Simulation summary

We ran RPBE on r²SCAN geometries on Rh_Pt at the (111) CTB in Pt in #225 (remark: not checked against measurements) and found that its segregation energy at the site closest to the fault plane (negative = bound) is 0.007 eV and its segregation energy at the lowest-energy site near the fault (negative = bound) is -0.011 eV.
When Mg on Ag's site at the coherent twin boundary on (111) in Ag in Fm-3m is calculated with PBEsol on rescaled r²SCAN geometries (VASP) (remark: not checked against measurements), the segregation energy at the site closest to the fault plane (negative = bound) is -0.015 eV.
When O on C's site at the coherent twin boundary on (111) in C in Fd-3m (charge 0) is calculated with r²SCAN (remark: not checked against measurements), the segregation energy at the site closest to the fault plane (negative = bound) is -0.066 eV, the segregation energy at the lowest-energy site near the fault (negative = bound) is -0.229 eV and the change in fault energy per 1% of sites, estimated for a dilute random solid solution is -6.7 mJ/m².
When a single S-for-Si substitution in the surface plane of Ti$_5$Si$_3$(0001) with mixed Si/Ti termination is calculated with BEEF-vdW on rescaled rev-vdW-DF2 geometries (remark: the same calculation in rev-vdW-DF2 missed its lab check on pure metals; reference state: not fully relaxed), the impurity segregation energy, E(this site) − E(same site type 5.1 Å deep) is -1.54 eV.
We ran RPBE on r²SCAN geometries on Ta substituting for Ti at the unstable stacking fault for 1/3[$\bar{1}$2$\bar{1}$0] slip on (10$\bar{1}$0) in Ti in #194 (remark: not checked against measurements) and found that its segregation energy at the site closest to the fault plane (negative = bound) is -0.169 eV.
When Ru_Hf at the (0001) I2 stacking fault in Hf in #194 is calculated with RPBE on r²SCAN geometries (remark: not checked against measurements; a lower structure may be missing), the segregation energy at the site closest to the fault plane (negative = bound) is 0.012 eV and the segregation energy at the lowest-energy site near the fault (negative = bound) is -0.146 eV.
We ran BEEF-vdW on rescaled rev-vdW-DF2 geometries on substitutional Pd on the Ni site 0.7 Å below the Ni-terminated δ-Ni$_2$Si(100) surface (lattice parameters b < a < c) (remark: the same calculation in rev-vdW-DF2 missed its lab check on pure metals) and found that its impurity segregation energy, E(this site) − E(same site type 3.8 Å deep) is -0.54 eV.
When interstitial Cu at the single Shockley stacking fault (3,1) on (0001) in SiC in P63mc (4H polytype, Zhdanov numbers counted towards the Si face, charge +1) is calculated with PBEsol on rescaled r²SCAN geometries (VASP) (remark: not checked against measurements; uncertain by about 0.005 eV from the potential step across the fault), the guest–fault segregation energy from the favourable side of the polar fault, lowest site near its centre, negative if bound is 0.010 eV.